Calculated properties

We ran binary-encounter-Bethe (BEB) theory on G0W0 levels//ωB97X-D3(BJ) on gaseous SeH(SH) (name: hydrido(sulfanyl)selenium) (remark: this method missed its lab check) and found that its peak total electron-impact ionization cross section is 9.23 Å².
When gaseous SnH(OMe) (name: hydrido(methoxo)tin) is calculated with binary-encounter-Bethe (BEB) theory on Hartree-Fock orbitals with an ωB97M-V threshold (remark: this method missed its lab check), the peak total electron-impact ionization cross section is 8.86 Å².
When gaseous SiH2(SiMe3) (name: dihydrido(trimethylsilyl)silicon) is calculated with binary-encounter-Bethe (BEB) theory on G0W0 levels//ωB97X-D3(BJ) (remark: this method missed its lab check), the peak total electron-impact ionization cross section is 18.0 Å².
We ran binary-encounter-Bethe (BEB) theory on Hartree-Fock orbitals with an ωB97M-V threshold on gaseous SiMe2 (name: dimethylsilicon) (remark: this method missed its lab check) and found that its peak total electron-impact ionization cross section is 9.86 Å².
When gaseous WO (name: tungsten monoxide) is calculated with binary-encounter-Bethe (BEB) theory on G0W0 levels//ωB97X-D3(BJ) (remark: not checked against measurements; a ground state's spin is unsure), the peak total electron-impact ionization cross section is 7.66 Å² and the electron energy at the peak of the ionization cross section is 64 eV.
We ran binary-encounter-Bethe (BEB) theory on G0W0 levels//ωB97X-D3(BJ) on gaseous Al(iBu) (name: isobutylaluminium) (remark: this method missed its lab check) and found that its peak total electron-impact ionization cross section is 16.0 Å².
When gaseous SiCl2(NMe2) (name: dichloro(dimethylamido)silicon) is calculated with binary-encounter-Bethe (BEB) theory on G0W0 levels//ωB97X-D3(BJ) (remark: this method missed its lab check), the peak total electron-impact ionization cross section is 18.3 Å².
When gaseous TePh2 (name: diphenyltellurium) is calculated with binary-encounter-Bethe (BEB) theory on Hartree-Fock orbitals with an ωB97M-V threshold (remark: this method missed its lab check), the peak total electron-impact ionization cross section is 30.0 Å².